First-principles data

Within PBEsol on HSE06 geometries, a gold-for-magnesium substitution (AuMg) in B1 MgO (charge +2, spin 1/2, about D4h symmetry, nucleus: Mg with 6 O at 2.05 to 2.18 Å, 3.04 Å from the atom with the most spin, mean of 8 alike) (remark: the isotropic part lacks core polarization) is found to have a ²⁵Mg isotropic hyperfine coupling constant of 0.71 MHz and a ²⁵Mg axial hyperfine parameter b (A∥ = a + 2b) of -0.10 MHz. The magnesium-zinc pair (MgIn–ZnIn) in bixbyite In2O3 (charge -1, spin 1/2, on the In site with 6 O at a mean 2.18 Å and the In site with 6 O at a mean 2.19 Å, about C1 symmetry, nucleus: Mg with 6 O at 2.10 to 2.18 Å, part of the defect, 2.18 Å from the atom with the most spin) was studied in r²SCAN on HSE06 geometries (remark: this charge is never the stable one; the isotropic part lacks core polarization), where its ²⁵Mg isotropic hyperfine coupling constant equals 1.98 MHz and its ²⁵Mg axial hyperfine parameter b (A∥ = a + 2b) equals -0.19 MHz. Within r²SCAN on HSE06 geometries, the gallium-magnesium pair (GaSi–MgSi) in α-quartz SiO2 (charge 0, spin 1/2, about C1 symmetry, nucleus: Mg with 4 O at 1.83 to 2.27 Å, part of the defect, 2.13 Å from the atom with the most spin) (remark: the isotropic part lacks core polarization) is found to have a ²⁵Mg isotropic hyperfine coupling constant of 1.98 MHz and a ²⁵Mg axial hyperfine parameter b (A∥ = a + 2b) of -0.22 MHz.